First-principles data

crystal; symmetry; system; method; remark; net magnetic moment μ [μB per atom]
orthorhombic CoPt2Cu4; #71; -; WC; -; 0.29
monoclinic Fe2Co3PdPt; #8; -; r2SCAN meta-GGA; -; 1.72
orthorhombic perovskite YbVO3(001) slab; -; film thickness 5.2 Å; DFT (PBEsol); -; 0.20
trigonal NaTl2CrCl6(10-10) slab; #164; film thickness 11.9 Å; r2SCAN meta-GGA; -; 0.30
Mn3Fe5Co; Imm2; -; DFT (PBEsol); -; 1.75
cubic VIrAl2(110) slab; #225; film thickness 4.3 Å; PBEsol+SOC; -; 0.39
hexagonal Ta2Fe3Co(10-10) slab; #194; film thickness 8.1 Å; DFT (PBEsol); -; 0.73
CeAgAs2; P4/nmm; (100) surface, 4.0 Å film; DFT-LDA; -; 0.15
monoclinic Ta4VS8; #8; -; DFT (PBEsol); -; 0.08
tetragonal strontium cobalt tungstate (Sr2CoWO6); #87; (100) surface, film thickness 5.5 Å; DFT (PBEsol); not the ground state; 0.30
FeRh2Al8; -; thin film exposing the (001) face, thickness ≈ 11 Å, indices referred to the ordered cell, Ga substituted for the outermost Al; r2SCAN meta-GGA; -; 0.09
BaMnCoP2; -; (100) film, about 8 Å thick; DFT (PBEsol); -; 0.41
monoclinic Cr3MnO8; #8; -; HSE06 hybrid DFT; -; 0.75
hexagonal La3PuBr12; #174; -; BEEF-vdW; -; 0.31
BiMnO3; Pnma; (100) surface, 5.6 Å film; HISS; -; 0.80
rhombohedral Co3PdNi(11-20) slab; #160; film thickness 8.9 Å; HSE06 hybrid DFT; doubtful: the run may have ended in a false, metastable or unconverged electronic or spin state; 1.41
K2PuCl6; C2/m; (110) surface, 11.7 Å film; LDA+U; -; 0.44
tetragonal Fe2Co(110) slab; #139; film thickness 9.9 Å; r2SCAN meta-GGA; -; 2.50
FeCo2SiGe; Pmma; -; AM05+SOC; -; 0.46
monoclinic MnPd10; #12; -; AM05; -; 0.48
IrCoCuAl; -; thin film exposing the (110) face, around 8 Å in thickness; HSE06 hybrid DFT; -; 0.46
orthorhombic V2TaNbO8(001) slab; #71; film thickness 10.0 Å; HSE06 hybrid DFT; -; 0.33
orthorhombic RuFeSi(100) slab; #63; film thickness 7.6 Å; DFT (PBEsol); -; 0.86
monoclinic NbMn2S6; #12; 2D sheet, 2 layers thick; DFT-LDA; -; 0.56